Crystal; Space group; System; Functional; Remark; Result
(11-20) NbTaC surface; P3m1, trigonal; 4.7 Å thick film; MS-B86bl; -; work function 3.29 eV
ScKSeTe; R3m, rhombohedral; neutral antisite tellurium on the selenium sublattice, pure-element reservoirs, 28-atom supercell; MS1; doubtful: it includes the strain energy of another functional's geometry; formation energy 0.89 eV